| crystal | system | method | remark | thermochemical threshold at 0 K [eV] |
|---|---|---|---|---|
| the gas-phase dissociative ionization e⁻ + HfCl3Br → HfCl3 + Br⁺ + 2 e⁻ | - | ωB97M-V//ωB97X-D3(BJ) | not checked against measurements | 16.16 |
| gas-phase dissociative electron attachment e⁻ + TaCl4(OiPr) → TaCl3(OiPr) + Cl⁻ | - | B2GP-PLYP-D3(BJ)//ωB97X-D3(BJ) | not checked against measurements | 0.53 |
| electron-induced heterolytic dissociation C2HCl3 → CCl2⁻ + CHCl⁺ in the gas phase | parent molecule: trichloroethylene | r2SCAN-D4//ωB97X-D3(BJ) | not checked against measurements | 13.00 |
| the gas-phase dissociative electron attachment e⁻ + Ti(O)H2 → Ti(O)H⁻ + H | - | B2GP-PLYP-D3(BJ)//ωB97X-D3(BJ) | not checked against measurements | 1.63 |
| gas-phase dissociative electron attachment e⁻ + AlH2(NHMe) → AlH2⁻ + NHMe | - | B2GP-PLYP-D3(BJ)//ωB97X-D3(BJ) | not checked against measurements | 3.40 |
| the gas-phase dissociative ionization e⁻ + InMe2(nBu) → InMe2 + nBu⁺ (rearranged) + 2 e⁻ | - | B2GP-PLYP-D3(BJ)//ωB97X-D3(BJ) | not checked against measurements | 9.56 |
| SiH3⁻ + SnH3 fragmentation channel in DEA to gaseous SnH3(SiH3) | - | PBE0-D3(BJ)//ωB97X-D3(BJ) | not checked against measurements | 1.47 |
| gas-phase dissociative ionization e⁻ + GeH2Et2 → GeH2Et + C2H5⁺ + 2 e⁻ | - | r2SCAN-D4//ωB97X-D3(BJ) | not checked against measurements | 11.18 |
| the gas-phase ion-pair formation e⁻ + Zr(NEtMe)3 → Zr(NEtMe)2⁺ (rearranged) + NEtMe⁻ + e⁻ | - | ωB97M-V//ωB97X-D3(BJ) | not checked against measurements | 8.29 |
| dissociative electron attachment to gas-phase S(OH) giving S⁻ + OH | - | B2GP-PLYP-D3(BJ)//ωB97X-D3(BJ) | not checked against measurements | 1.18 |
| dissociative attachment process e + SiHF3 → H + SiF3⁻ in the gas phase | - | CCSD(T)//ωB97X-D3(BJ) | not checked against measurements | 1.91 |
| dissociative attachment process e + SnCl3(NCO) → Cl + SnCl2(NCO)⁻ in the gas phase | - | r2SCAN-D4//ωB97X-D3(BJ) | not checked against measurements | -0.57 |
| dissociative attachment process e + AlCl2(NiPr2) → Cl + AlCl(NiPr2)⁻ in the gas phase | - | ωB97M-V//ωB97X-D3(BJ) | not checked against measurements | 3.37 |
| electron-impact cracking of Se(SiH3)Cl gas to Se(SiH3)⁺ + Cl + 2e⁻ | - | PBE0-D3(BJ)//ωB97X-D3(BJ) | not checked against measurements | 11.65 |
| the gas-phase dissociative ionization e⁻ + ZrCl3(SMe) → ZrCl3⁺ + SMe + 2 e⁻ | - | ωB97M-V//ωB97X-D3(BJ) | not checked against measurements | 11.40 |
| the gas-phase dissociative ionization e⁻ + HCOCl → ClCO⁺ + H + 2 e⁻ | - | ωB97M-V//ωB97X-D3(BJ) | not checked against measurements | 12.16 |